{"compound": "amorphous InGaZnO4 of low density (4.75 g/cm³)", "system": "O atom (bonded to 1 In and 2 Zn; 3.48 Å from the defect) at interstitial H (charge +1; as a hydroxyl; nearest metals In at 2.6 Å, In at 2.6 Å, In at 3.0 Å, Ga at 3.0 Å and Zn at 3.3 Å)", "method": "LAK on r²SCAN geometries", "remark": "such values missed their lab check; a learned potential made the glass", "¹⁷O NMR quadrupolar coupling parameter C_Q [MHz]": -3.18}
{"compound": "amorphous SiO2 with 4.1 OH per nm²", "system": "reaction O-H* + HfCl4 → O-HfCl3* + HCl at a full inhibitor layer of 2,2,6,6-tetramethyl-3,5-heptanedione (enol) (bound by Hthd + OH* → C11H19O2* + H2O; 1.4 per nm²), 1.45 nm² cell, gas at 10 Pa", "method": "transition-state theory on rev-vdW-DF2//r²SCAN+rVV10", "remark": "not checked against measurements; a higher saddle may lie on the way; an unconfirmed saddle; one patch of a glass that a learned potential made; the reference layer relaxed to a lower form; the slab has a lower form; with estimated vibrations", "log10 of the net rate per site in s⁻¹ at 150 °C, ignoring competing reactions": 0.6, "log10 of the net rate per site in s⁻¹ at 250 °C, ignoring competing reactions": 0.3, "log10 of the net rate per site in s⁻¹ at 350 °C, ignoring competing reactions": 0.0}